First-principles data

[HSE] Al2SiO5/GaN(0001) interface with a nearby nitrogen vacancy, GaN (000-1) N-face against Al2SiO5, interface 2, 6.1 Å into GaN, site bonded to 4 Ga (remark: one site in one model): net spin magnetic moment in charge state +3 = 0.00 μ_B, minimum Ga–Ga distance across the vacancy (q = +3) = 3.64 Å
[HSE] m-hafnium dioxide, defect pair of substitutional Nb on the Hf site and an O monovacancy, charge -3, spin 1, on the O site with 3 Hf at a mean 2.08 Å, about C1 symmetry, nucleus: Hf with 6 O at 2.06 to 2.36 Å, 2.87 Å from the atom with the most spin (remark: hardly checked against measurements for such a metal; the ground state is unsure; the isotropic part lacks core polarization): ¹⁷⁷Hf A-tensor eigenvalue of smallest magnitude = -0.74 MHz, intermediate-magnitude principal value of the ¹⁷⁷Hf hyperfine tensor = -5.09 MHz, ¹⁷⁷Hf HFC principal value A_ii (greatest in magnitude) = -6.04 MHz
[LAK with a full core hole on r²SCAN geometries] a-In–Ga–Zn–O with cation ratio In:Ga:Zn = 2:1:1, O atom (neighbours In at 2.09 Å (which has 5 O), In at 2.13 Å (4 O), In at 2.29 Å (6 O), In at 2.30 Å (6 O); 2.55 Å from the defect) at an O vacancy (charge +2; the missing O was bonded to 3 In; nearest metals In at 2.2 Å, In at 2.5 Å, Ga at 2.7 Å, Zn at 2.7 Å and Zn at 2.8 Å), 1 eV broadening, energies calibrated against the measured ZnO peak (remark: not checked against measurements; a learned potential made the glass; includes a lasting rearrangement of the glass): X-ray absorption cross-section σ at O K-edge peak 1 of 2 = 1.04 Mb, σ_abs at O K-edge peak 2 of 2 = 0.71 Mb
[r²SCAN+rVV10//rev-vdW-DF2] adsorbed CH3C(CH2)(CH3)N on the Si-terminated (110) surface of Mo3Si at a preadsorbed Si coverage of 14.8 atoms nm⁻², surface cell area 1.35 nm² (remark: the same calculation in rev-vdW-DF2 missed its lab check on clean surfaces; the surface itself rearranges; an adsorbed state may be short-lived; the layer has a lower arrangement that the search missed): formation energy referenced to gas-phase CH4, NH3 and H2 = 2.46 eV, ΔΔE_ads vs. clean surface (positive = weaker binding) = -0.17 eV
[GGA-PBEsol] hydroxylated hexagonal La2O3(0001), with 10.0 OH per nm², band of the bend of OH bonded to three La (mixed with the bend of OH bonded to Hf and two La; the 2nd highest in wavenumber of 4 such; 2 modes per cell) at the reacting site before the step O-H* + O-HfCl3* → (O)2HfCl2* + HCl (earlier: HfCl4 binds at O-H and loses Cl as HCl), 1.2 nm² cell (remark: such values missed their lab check in r2SCAN+rVV10; one of several forms of this termination): intensity-weighted average harmonic wavenumber = 655 cm^-1
[RPBE//rev-vdW-DF2] the reaction SiH3Cl* → SiH3* + Cl* on Si-terminated MnP-type RhSi(011) (axes b < a < c) precovered with 4.4 PF3 per nm², 1.58 nm² cell: reverse barrier referenced to the products adsorbed separately = 1.85 eV, apparent activation barrier, referenced to the gas-phase reactant = 2.51 eV
[HSE06+D3(BJ)] O-vacancy–2H complex near the interface of an amorphous Al2O3 overlayer on monolayer MoS2, 1.5 angstroms inside the Al2O3 (amorphous) from interface 1 (remark: one site in one model; shallow levels aren't counted; the passivant doesn't stay bonded at the defect; includes a wider rearrangement of the stack): stable charge state with the Fermi level at the VBM of monolayer MoS2 = 4 e, thermodynamically stable charge state q at E_F = E_c of monolayer MoS2 = 2 e
[r²SCAN on r²SCAN+rVV10 geometries] OH-terminated m-ZrO2(-111) (4.5 bridging OH nm⁻²), surface Zr atom (bonded to 6 O, and to C of the adsorbate; 1.2 Å below the adsorbate-free surface's top heavy atom) beside intact adsorbed 1,3-dimethylimidazol-2-ylidene, 0.75 nm⁻² coverage (remark: a bond of the surface opens): ground-state Bader charge of Zr = 2.65 e, Bader charge on core-ionised Zr, counting the hole's positive charge = 2.66 e
[r²SCAN] vacant O site with H introduced at the defect near the boundary between HfO2 and (001)-oriented Si, 1.1 Å deep in a-HfO2 from interface 1 (top (001) surface of Si) (remark: one site in one model; a metastable level in HSE06; includes a wider rearrangement of the stack; its depth differs with its charge; the same calculation in HSE06 missed its lab check): energy of the 0/-1 charge transition level above the valence-band maximum of silicon = 0.39 eV
[r²SCAN+rVV10//rev-vdW-DF2] reaction Ni(iPr-dad)2* → Ni(iPr-dad)* + iPr-dad* on Ni/Si-terminated NiSi(111) precovered with 1.3 N(CH3)2 per nm², 1.54 nm² cell, iPr-dad: 1,4-diisopropyl-1,4-diazabutadiene (remark: the same calculation in rev-vdW-DF2 missed its lab check on clean surfaces' barriers; the barrier may be too high, as the path starts above the reactants' lowest state; DFT didn't follow the whole path): intrinsic activation energy of the surface step, from the adsorbed reactant = 0.52 eV
[harmonic transition-state theory on r²SCAN+rVV10//rev-vdW-DF2] reaction RuCp2* + O* → Ru(cyclo[CCHCHCHCH])(Cp)* + OH* on Ru(0001) precovered with 10.1 O per nm², surface cell area 1.59 nm² (remark: the same calculation in rev-vdW-DF2 missed its lab check on clean surfaces' barriers; the barrier may be too high, as the path starts above the reactants' lowest state; may be too fast, as any rise to the separated fragments isn't counted): log10 of the forward rate constant in site⁻¹ s⁻¹ at 200 °C and unit coverages = -2.1, log10 of the forward rate constant in site⁻¹ s⁻¹ at 300 °C and unit coverages = 0.4, log10 of the forward rate constant in site⁻¹ s⁻¹ at 400 °C and unit coverages = 2.2
[r²SCAN+rVV10] polar orthorhombic (Pca21) Hf0.5Zr0.5O2, (101) film at -2% biaxial strain, one quasi-random Hf16Zr16O64 cell, uniform polarization reversal with oxygen crossing the cation planes, through Pbcm (remark: not checked against measurements): switching barrier E_b = 125.4 meV per formula unit, spontaneous polarisation along c, taken as half the switched charge = 65.5 μC/cm², out-of-plane P_s = 48.1 μC/cm²
[r²SCAN] interstitial O in amorphous In-Ga oxide (In:Ga = 3:1), at a site where it rests at charge 0 as a peroxide ion, with O bonded to Ga at 2.07 Å, In at 2.25 Å, In at 2.61 Å, and O bonded to In at 2.05 Å, In at 2.19 Å (remark: a learned potential made the glass; not checked against measurements, and a related check on crystals missed; a single hole may be bound too weakly; one site in one model; includes a lasting rearrangement of the glass; a lower form of another sort isn't counted): effective U of the defect = -0.55 eV
[LAK on r²SCAN geometries] amorphous ternary oxide containing indium and gallium in a mole ratio of 1 to 2, Ga atom (bonded to 5 O; 2.08 Å from the defect) at an O vacancy (charge 0; the missing O was bonded to 2 In and 2 Ga; nearest metals In at 1.8 Å, Ga at 2.1 Å, Ga at 2.1 Å, In at 2.6 Å and Ga at 3.3 Å) (remark: such values missed their lab check; a learned potential made the glass): nuclear quadrupole coupling constant C_Q of ⁷¹Ga = 30.4 MHz
[r²SCAN] amorphous ternary oxide containing gallium and zinc in a mole ratio of 1 to 1, O atom (bonded to 3 Zn at 1.89 to 1.91 Å), defect-free, melt-quenched sample 3 (remark: such values missed their lab check; a learned potential made the glass): nuclear quadrupole coupling constant C_Q of ¹⁷O = 5.20 MHz, EFG tensor asymmetry = 0.50
[r²SCAN+rVV10] amorphous SiO2 with 4.1 OH/nm², band of the O-H stretch of hydrogen-bonded OH bonded to Si (the lower in wavenumber of 2 such; one mode per cell) at the reacting site before the step O-H* + SiMe3(NEt2) → O-SiMe2(NEt2)* + CH4, cell area 1.5 nm² (remark: such values missed their lab check in r2SCAN+rVV10; one small patch, and a learned potential made the glass): harmonic vibrational wavenumber ν̃ = 3443 cm^-1, harmonic frequency with H replaced by D = 2510 cm^-1